Calculated properties

orthorhombic yttrium ruthenium germanide (Y<sub>2</sub>Ru<sub>3</sub>Ge<sub>5</sub>) (Ibam), (101) surface plane by DFT-r2SCAN (remark: on (101), next to Ru and Y) => E<sub>FS</sub>(H<sub>2</sub> dissociation, adjacent fragments, r²SCAN) -1.15 eV